{"formula": "quaternary Heusler MnRhCoSn", "sg": "No. 216", "case": "(1 1 0) slab, slab thickness = 8.6 Å", "xc": "LDA", "theoretical band gap [eV]": 0.0}
{"formula": "rhombohedral AgF2H", "sg": "No. 166", "xc": "WC", "theoretical band gap [eV]": 1.5}
{"formula": "tetragonal Ti2Rh4Ni2B", "sg": "No. 139", "case": "(1 0 1) slab, slab thickness = 17.7 Å", "xc": "HSE06", "theoretical band gap [eV]": 0.0}
{"formula": "HfIn2", "case": "(010) surface slab, ~14 Å thick, outermost In replaced by Sn", "xc": "GGA-PBEsol", "theoretical band gap [eV]": 0.0}
{"formula": "ZnInAsTe", "sg": "R3m", "case": "(11-20) surface, 8.6 Å film", "xc": "HSE06", "theoretical band gap [eV]": 1.8}
{"formula": "rhombohedral SrMg2Pt", "sg": "No. 160", "case": "(11-20) slab, slab thickness = 13.8 Å", "xc": "r²SCAN+SOC", "theoretical band gap [eV]": 0.0}
{"formula": "rhombohedral Hf3N4", "sg": "No. 166", "case": "(10-11) slab, slab thickness = 14.6 Å", "experimental value": "bulk Hf3N4 (cubic (c-Hf3N4), I-43d): band gap 1.8 eV", "xc": "HSE06", "theoretical band gap [eV]": 1.9}
{"formula": "orthorhombic Sc5Co2In4", "sg": "No. 55", "xc": "GGA-PBEsol", "theoretical band gap [eV]": 0.0}